Compound, System, Theory, Remark, ¹⁷O NMR quadrupolar coupling parameter C_Q [MHz]
amorphous InGaZnO4 of low density (5.24 g/cm³), "O atom (bonded to 1 In, 1 Ga and 1 Zn at 1.82 to 2.09 Å), defect-free, quenched sample 7", LAK on r2SCAN geometries, such values missed their lab check; a learned potential made the glass, 3.83